DFT results

[r2SCANh] CuAgHgSiS4 [Pc] (remark: doubtful: it includes the strain energy of another functional's geometry): enthalpy of mixing ΔH_mix from the Pmn21 end members Cu2HgSiS4 and Ag2HgSiS4 = 3.506 meV atom⁻¹